Simulation summary

orthorhombic Sc₃Au₃ZnSn₂ (Amm2); vdW-DF3-opt2; density of states within about 0.4 eV of the Fermi level 0.450 states/eV per atom